DFT results

rocksalt silver chloride, ion: Ag, by: vacancy, directions: 1 by a learned potential (on structures that it relaxed and DFT didn't) -> vacancy-mediated Ag migration barrier (MLIP) 0.25 eV